First-principles data

Task: estimate the r²SCAN+rVV10 result for the band of the antisymmetric C-H stretch of CH3 bonded to Si (2 modes per cell) at the reacting site after the step SiHMe3 → SiMe3* + H* on uncovered (0001) face of ruthenium (1.0 nm² cell) (remark: the product may have lower forms).
Answer: mean length of the stretching bonds 1.094 Å and Cartesian force constant between the bond's two atoms (along the bond) 30.3 eV/Å²

Task: estimate the rev-vdW-DF2 result for the band of the antisymmetric Si-O stretch of O bonded to two Si (2 modes per cell) at the reacting site after the step O-H* + SiPh(OMe)3 → O-SiPh(OMe)2* + MeOH on α-cristobalite SiO2(101) with 4.9 single silanols per nm² (1.6 nm² cell) (remark: the product may have lower forms).
Answer: mean length of the stretching bonds 1.626 Å

Q: What does r²SCAN+rVV10 give for the band of the Si-N stretch of NH2 bonded to Si (2 modes per cell) at the reacting site after the step N-H* + HfCp(NMe2)3 → N-Hf(C5H5)(NMe2)2* + HNMe2 on (0001) surface of β-Si3N4 bearing 6.0 NH2 and 6.0 NH per square nanometer (1.5 nm² cell) (remark: the product may have lower forms)?
A: The mean length of the stretching bonds is 1.722 Å, the Cartesian force constant between the bond's two atoms (along the bond) is 20.7 eV/Å² and the share of the named motion in the band is 78 %.

Task: estimate the rev-vdW-DF2 result for the band of the Si-H stretch of SiH bonded to Ge and two Si (one mode per cell) at the reacting site after the step SiH3CH3(g) → SiH2CH3* + H* (at two bonded surface atoms (bare Ge and bare Ge)) on otherwise H-covered Si(110) (1.3 nm² cell) (remark: the product may have lower forms).
Answer: mean length of the stretching bonds 1.508 Å

Q: What does PBEsol give for the band of the antisymmetric Hf-O stretch of O bonded to three Hf and Mo (mixed with the symmetric Mo-F stretch of F bonded to Hf and Mo; the 2nd highest in wavenumber of 3 such; one mode per cell) at the reacting site after the step O-MoF5* + H2O → O-MoF4(OH)* + HF (earlier: MoF6 binds at O-H and loses F as HF) on hydroxylated monoclinic HfO2(-111) with terminal and bridging OH densities of 2.3 and 2.3 nm⁻² respectively (1.3 nm² cell) (remark: other bonds also changed, which the equation doesn't show; the product may have lower forms)?
A: The mean length of the stretching bonds is 2.260 Å.

Q: What does r²SCAN+rVV10 give for the band of the Ga-O stretch of OH bonded to Ga (3 modes per cell) at the reacting site after the step O-H* + SiMe3(NMe2) → O-SiMe3* + HNMe2 on GaAs(110) fully covered with Ga–OH and As–H groups (one adsorbate per top-layer Ga or As) (1.4 nm² cell) (remark: the product may have lower forms)?
A: The mean length of the stretching bonds is 1.824 Å and the Cartesian force constant between the bond's two atoms (along the bond) is 16.9 eV/Å².

Q: What does r²SCAN+rVV10 give for the band of the Mo-O stretch of O bonded to Ga and Mo (mixed with the Ga-O stretch of O bonded to Ga and Mo; bend of OH bonded to two Zn; one mode per cell) at the reacting site before the step O-H* + O-MoO2Cl* → (O)2MoO2* + HCl (earlier: MoO2Cl2 binds at O-H and loses Cl as HCl) on amorphous InGaZnO4 surface carrying 6.9 × 10¹⁴ OH/cm² (1.2 nm² cell) (remark: one small patch, and a learned potential made the glass)?
A: The mean length of the stretching bonds is 1.829 Å, the Cartesian force constant between the bond's two atoms (along the bond) is 25.3 eV/Å² and the share of the named motion in the band is 45 %.

Q: What does rev-vdW-DF2 give for the band of the antisymmetric C-H stretch of CH2 bonded to C and Zn (mixed with the antisymmetric C-H stretch of CH3 bonded to C; one mode per cell) at the reacting site before the step ZnEt* → Zn* + Et* (earlier: ZnEt2 dissociates at its bond to Et) on uncovered (111) face of iridium (1.0 nm² cell)?
A: The mean length of the stretching bonds is 1.103 Å.

Task: estimate the rev-vdW-DF2 result for the band of the antisymmetric C-H stretch of CH3 bonded to N (mixed with the symmetric C-H stretch of CH3 bonded to N; the 3rd highest in wavenumber of 3 such; one mode per cell) at the reacting site after the step Hf(NMe2)4 → Hf(NMe2)3* + NMe2* on bare GaN(10-10) (1.0 nm² cell) (remark: the product may have lower forms).
Answer: mean length of the stretching bonds 1.112 Å

Q: What does rev-vdW-DF2 give for the band of the Ti-F stretch of F bonded to Ti (one mode per cell) on fluorinated rutile TiO2(110), with 5.2 terminal F and 5.2 bridging F per nm² (1.1 nm² cell) (remark: one of several forms of this termination)?
A: The mean length of the stretching bonds is 1.765 Å.

Q: What does r²SCAN+rVV10 give for the band of the Ru-C stretch of C bonded to three C and Ru (mixed with the antisymmetric Ru-C stretch of CH bonded to two C and Ru; one mode per cell) at the reacting site after the step O-H* + Ru(EtCp)2 → O-Ru(EtCp)* + EtCpH on hydroxylated α-Al2O3(0001), with 15.3 bridging OH per nm² (1.4 nm² cell) (remark: the product may have lower forms)?
A: The mean length of the stretching bonds is 2.104 Å, the Cartesian force constant between the bond's two atoms (along the bond) is 8.7 eV/Å² and the share of the named motion in the band is 33 %.

Task: estimate the rev-vdW-DF2 result for the band of the antisymmetric Mo-C stretch of C bonded to three Mo and O (mixed with the skeletal bend at C bonded to three Mo and O; one mode per cell) at the reacting site after the step Ru(dmbd)(CO)3 → Ru(dmbd)(CO)2* + CO* (dmbd = 2,3-dimethylbutadiene) on uncovered (110) face of molybdenum (1.1 nm² cell) (remark: the product may have lower forms).
Answer: mean length of the stretching bonds 2.328 Å

Q: What does PBEsol give for the band of the symmetric Cu-O stretch of O bonded to two Cu and Mo (one mode per cell) at the reacting site after the step MoO2Cl2 → MoO2Cl* + Cl* on uncovered (110) face of copper (1.1 nm² cell) (remark: the product may have lower forms)?
A: The mean length of the stretching bonds is 2.040 Å.